[r2SCAN] MgSc₄N₄ (I4/mmm, no. 139): theoretical density = 3.85 g/cc, signed distance to the hull of all other phases (positive above) = 76 meV/atom, atomization energy per atom = 5.97 eV per atom, density of states at the Fermi level = 0.10 per eV per atom